crystal  space group  case  functional  remark  substitutional energy [eV]
Ca2Pd2Sr  P4/mbm, no. 127  Au incorporated on the Pd sublattice, 1 in 12  HSE06  -  -0.1
AlCo3Sc2  R-3m, no. 166  Cd incorporated on the Al sublattice, 1 in 4  MACE-MPA-0 (machine-learned potential)  -  1.8
InO8V2Y  I-4m2, no. 119  Ta incorporated on the vanadium sublattice (site 2 of 2), 1 in 6  PBEsol  -  -0.5
CuPt7  Fm-3m, no. 225  Ag incorporated on the Cu sublattice, 1 in 4  r2SCAN  doubtful: it includes the strain energy of another functional's geometry  0.5
At3La  -  Br incorporated on the At sublattice (2-fold site) in a sheet, 1 in 24  r2SCAN  -  -0.8
AgIn3P2Te2  P-4m2, no. 115  Si incorporated on the P sublattice, 1 in 8  HSE06  -  1.6
CaCu8Zn4  C2/m  In substituting for Zn, 1 in 8  r2SCAN  -  0.6
Cd2Hg2Se3Te  P1  Ga substituting for Hg (next to 2 Se and 2 Te), 1 in 8  PBEsol  -  -0.2
C5MoTa2Zr2  C2/m, no. 12  P incorporated on the C sublattice (next to 6 Ta), 1 in 15  r2SCAN  -  1.4
AgAl3As2Te2  P-4m2, no. 115  Zn incorporated on the Ag sublattice, 1 in 4  PBEsol  -  0.4
Al4Au3IrLa2  C222, no. 21  Ga incorporated on the Au sublattice (4-fold site), 1 in 9  SOGGA  -  0.3
FeIrV6  Pm-3, no. 200  Mn incorporated on the Fe sublattice, 1 in 4  PET-OMat-S (machine-learned potential)  -  0.0
wurtzite-stannite CdCu2GeS4  -  Bi incorporated on the Ge sublattice, 1 in 4  PBEsol  -  1.5
BaHf3N4  P63/mmc  Ti substituting for Hf (site 2 of 2), 1 in 18  PET-MAD-S 1.6 (machine-learned potential)  -  0.5
NiRh2Si2Y  Imma, no. 74  Pt incorporated on the Ni sublattice, 1 in 6  HSE06  -  -0.6
HfTi5N6  P4/mmm  C substituting for N (site 3 of 4), 1 in 24  SevenNet-l3i5 (machine-learned potential)  -  1.5
Ca3MgPd8  R3m, no. 160  Ti incorporated on the Ca sublattice (next to 3 Ca, 1 Mg and 12 Pd), 1 in 12  MACE-MPA-0 (machine-learned potential)  -  1.6
AlGaIn2Te4  I-42m, no. 121  Pb incorporated on the In sublattice, 1 in 8  PBEsol  doubtful: the cell's symmetry or starting geometry may have kept it from a lower structure  0.2
BaO4W  C2/c, no. 15  Si incorporated on the O sublattice, 1 in 16  r2SCAN  -  7.6
cubic perovskite BaNbO3  Pm-3m  Na substituting for Nb, 1 in 8  HSE06  doubtful: it includes the strain energy of another functional's geometry  -0.3
GaPdY2  Fm-3m, no. 225  Hf incorporated on the Y sublattice, 1 in 16  MACE-MPA-0 (machine-learned potential)  -  0.5
Hg2MgTe3  Imm2, no. 44  Ga incorporated on the Mg sublattice, 1 in 5  r2SCAN  doubtful  1.7
ZrGaSe  P4/nmm  I substituting for Se, 1 in 8  r2SCAN  -  1.5
Ag3NO3Se  R3c, no. 161  Ge incorporated on the Se sublattice, 1 in 4  r²SCAN+rVV10  doubtful: it includes the strain energy of another functional's geometry  -1.6
Hf2S8TaZr  Cm, no. 8  N incorporated on the S sublattice (site 6 of 8), 1 in 16  rVV10  -  0.4
A15 AuV3  Pm-3n, no. 223  Na incorporated on the Au sublattice, 1 in 8  r²SCAN+SOC  -  4.7
Sr3Sc4O9  R3  Sn substituting for Sc (site 2 of 4), 1 in 8  PBEsol  doubtful  6.2
Pb3SSeTe  C2/m  P substituting for S, 1 in 6  SevenNet-0 (machine-learned potential)  -  1.3
Cu4Ge3SnY2  C222, no. 21  Pt incorporated on the Cu sublattice (site 3 of 3), 1 in 12  LDA  doubtful: it includes the strain energy of another functional's geometry  -1.0
HfSbSc  P4/nmm, no. 129  Mg incorporated on the Sc sublattice, 1 in 8  r²SCAN+SOC  doubtful: it includes the strain energy of another functional's geometry  1.0
Cd4Mg2Se5Te  P1, no. 1  P incorporated on the Se sublattice (site 5 of 5), 1 in 20  HSE06  -  2.9
AsGaIn2P2  I-4m2, no. 119  Si incorporated on the Ga sublattice, 1 in 5  PBEsol  -  1.2